Calculated properties

optB88-vdW//r2SCAN+rVV10 gives the reaction [C5H9O2]* + Hf(NMe2)4 → NMe2* + [C5H9O2]Hf(NMe2)3 (Hf(NMe2)4 = tetrakis(dimethylamido)hafnium) at a full inhibitor layer of pivalic acid (bound by tBuCOOH + OH* → C5H9O2* + H2O; 2.8 per nm²) on amorphous SiO2 surface bearing 4.1 OH groups per nm² (1.45 nm² cell) (remark: not checked against measurements; an unconfirmed saddle; one patch of a glass that a learned potential made; the slab has a lower form) an E_TS relative to the separated reactants of 0.56 eV and a reaction barrier from the adsorbed state of 1.70 eV.

ωB97M-V//r2SCAN+rVV10 gives the reaction [CH3O3S]* + HfCl4 → Cl* + [CH3O3S]HfCl3 at a full inhibitor layer of methanesulfonic acid (bound by MeSO3H + NH2* → CH3SO3* + NH3; 3.4 per nm²), less one molecule per cell, on a-Si3N4 surface bearing 4.3 NH2 groups and 4.3 NH groups per nm² (1.16 nm² cell) (remark: not checked against measurements; its edge-sharing tetrahedra may be unusually reactive; one patch of a glass that a learned potential made; the slab has a lower form) an E_TS relative to the separated reactants of 0.60 eV, a reaction barrier from the adsorbed state of 1.92 eV, an E(adsorbed products) − E(separated reactants) of 0.19 eV and a reaction energy to the fully separated products, referenced to the separated reactants of 0.51 eV.